First-principles data

According to r²SCAN linear response, yttrium iron oxide (YFeO$_3$) (#185) (transition: Néel) has a Weiss constant θ from linear-response J$_{ij}$ of -953 K.
According to r²SCAN linear response, CuV2O5 (Pmmn) has a Weiss constant θ from linear-response J$_{ij}$ of 177 K and a Néel temperature in the mean-field approximation (linear response) of 250 K.
At the r²SCAN linear response level, BaV3NS4 (C2/m) (transition: Néel) shows a Weiss constant θ from linear-response J$_{ij}$ of 226 K.
At the r²SCAN linear response level, lutetium iron chromium oxide (LuFe$_2$CrO$_6$) (#1) (transition: Curie) shows a Weiss constant θ from linear-response J$_{ij}$ of -904 K.
According to r²SCAN linear response, calcium iron oxide (CaFe$_{10}$O$_{16}$) (#20) has a Weiss constant θ from linear-response J$_{ij}$ of -1308 K, a mean-field T$_C$ from linear-response exchange parameters of 1296 K and a spin-wave stiffness D from linear response of 1216 meV Å².
At the r²SCAN linear response level, V$_2$SiO$_4$ (#227) shows a Weiss constant θ from linear-response J$_{ij}$ of -1934 K.